First-principles data

We ran PBEsol on Si randomly substituted for Nb in NbSi2 (niobium disilicide) in P6222 (12.2 per 100 lattice sites, or 37% of the Nb sites) (remark: the lattice partly rebuilt itself on relaxing) and found that its density ρ is 4.65 g cm⁻³ and its ΔV/V0 vs. the defect-free crystal with equal site count (uncertainty ≥ 0.5 percentage points) is 3.3 %. When an adatom of Ti on free-standing monolayer GaSe is calculated with rev-vdW-DF2 (remark: the same atoms are lower as another defect; not checked against measurements), the formation enthalpy of the neutral defect relative to hcp Ti is 1.95 eV. We ran HSE06 ΔSCF on r2SCAN geometries on the V_O–Cu_Zn pair in ZnO (zinc oxide) (charge +1, atom: Zn with 3 O at 1.89 to 1.90 Å, 2.4 Å from the defect) (remark: such values missed their lab check, which had only other elements) and found that its binding-energy shift of the Zn 2p photoemission peak from its position in the defect-free material is 1.40 eV. We ran r2SCAN on a regular Ga-O bond near the interface of Al2O3 on GaN(0001) (0.1 Å into the amorphous Al2O3 from interface 1, the Ga face, (0001), of GaN against Al2O3, total charge 0, reaction: Ga-O + H2 → Ga-H + H-O) (remark: one path at one site in one model; not checked against measurements) and found that its EIS − E(site⁰) − E(H2, gas) is 0.86 eV, its ETS − E(site⁰) − E(H2, gas) is 1.73 eV and its EFS − E(site⁰) − E(H2, gas) is 1.49 eV. When Al randomly substituted for Hf in Al3Hf in I4/mmm (D022 structure, 6.2 per 100 lattice sites, or 25% of the Hf sites) is calculated with PBEsol, the minimum Hf–Hf nearest-neighbor distance is 3.79 Å, the minimum Hf–Al nearest-neighbor distance is 2.73 Å and the minimum Al–Al nearest-neighbor distance is 2.73 Å. We ran LC-ωPBE-D3(BJ)/SMD//B3LYP-D4 on the aqueous cleavage of the Si-O bond of Si((CH2)3NH2)(OH)2-OSiH3 (a cluster model of a low-k film or a silane's monolayer) by HF (3 further explicit waters, etchant at 1 mol/L, associative path) (remark: this method missed its lab check; the change with temperature is unreliable) and found that its log10 of the Eyring rate constant per bond (s⁻¹) at 80 °C and 1 M etchant is 4.1. We ran r2SCAN on t-Hf0.5Zr0.5O2:Lu (P42/nmc) with 12.5% Lu on the cation sublattice and 3.12% charge-compensating V_O on the O sublattice (stress-free, one quasi-random Hf14Zr14Lu4O62 cell) (remark: not checked against measurements) and found that its calculated bandgap (counting any defect levels) is 4.4 eV. We ran RPBE//rev-vdW-DF2 on Al(CH2CHCH2)/RhAl(110) with mixed Al/Rh termination (remark: the same calculation in rev-vdW-DF2 missed its lab check) and found that its formation energy relative to Al(s), CH4(g) and H2(g) is 2.47 eV. We ran HSE06 ΔSCF on r2SCAN geometries on the N_i–N_i pair in monoclinic hafnium oxide in P21/c (charge -2, on the O site with 3 Hf at 2.04 to 2.14 Å, atom: O with 4 Hf at 2.10 to 2.57 Å, 2 N at 2.31 to 2.65 Å and 3 O at 2.39 to 2.56 Å, part of the defect) (remark: such values missed their lab check) and found that its O 1s XPS chemical shift vs. the mean of all oxygen sites in the defect-free crystal is -1.45 eV. When an isolated pair of neutral Zn and Tc atoms (lowest electronic state found, relative to the separate atoms) is calculated with scalar-relativistic Hartree-Fock (remark: not checked against measurements), the interatomic potential at 2.2 Å is 1.808 eV and the interatomic potential at 2.4 Å is 1.095 eV. We ran LAK on r2SCAN geometries on an O atom (bonded to 3 In and 1 Ga; 2.57 Å from the defect) at interstitial H (charge -1; as H on metal; nearest metals In at 1.9 Å, In at 1.9 Å, Ga at 2.5 Å, Ga at 2.6 Å and In at 3.2 Å) in amorphous indium-gallium oxide (2:1 In:Ga) (remark: such values missed their lab check; a learned potential made the glass; usually not the lowest form at this charge; includes a lasting rearrangement of the glass) and found that its ¹⁷O NMR quadrupolar coupling parameter C_Q is 2.26 MHz. We ran LDA on antipolar orthorhombic (Pbca) ZrO2 with Al on 6.25% of the cation sites and compensating vacancies on 1.56% of the O sites (stress-free, one quasi-random Zr30Al2O63 cell) (remark: not checked against measurements) and found that its relative energy with respect to the ferroelectric Pca2_1 phase is 6.0 meV per formula unit. When one H2 molecule on free-standing graphene with a divacancy is calculated with transition-state theory on RPBE-D3(0) on r2SCAN+rVV10 geometries (remark: not checked against measurements; the molecule can also react with the sheet; rough, by a factor of ten or more; no tunnelling), the log10(rate/s⁻¹) for single-pore barrier crossing from the gas (p = 1 bar, T = 25 °C) is -73.8 and the log10(rate/s⁻¹) for single-pore barrier crossing from the gas (p = 1 bar, T = 400 °C) is -29.2. When a pair of neutral He and La atoms in vacuum (lowest electronic state found, classical scattering by the repulsive part of the potential, by centre-of-mass energy) is calculated with scalar-relativistic LDA (remark: not checked against measurements), the elastic momentum-transfer cross section Qm at 100 eV is 1.94 Å², the elastic momentum-transfer cross section Qm at 300 eV is 0.981 Å², the elastic momentum-transfer cross section Qm at 1000 eV is 0.391 Å² and the elastic momentum-transfer cross section Qm at 3000 eV is 0.148 Å². When the etch step F2(g) → F (on a further Si) + F (on a further Si), with the surface's Si-Si parted (the first reaction of F2 near the Si-Si dimer bond of (*O)2(*SiH)SiH; O inserted in two of its back bonds) on silicon (100)-(2×1) with a single hydrogen on each dimer atom (1.18 nm² cell) is calculated with HSE06-D3(BJ)//r2SCAN+rVV10 (remark: not checked against measurements), the energy of reaction, separated reactants to product is -6.75 eV. When the reaction 1/2 [Cu(Me-amd)]2(g) + [AlI3]2(g) + 5/2 H2(g) → CuAl2(s) + CH3CHNCH3(g) + HCN(g) + 6 HI(g) (Me-amd: N,N'-dimethylacetamidinate) is calculated with ωB97M-V with measured sublimation enthalpies and rev-vdW-DF2's formation energy of the solid (remark: this method missed its lab check), the reaction enthalpy ΔH at T = 298 K is 7.26 eV.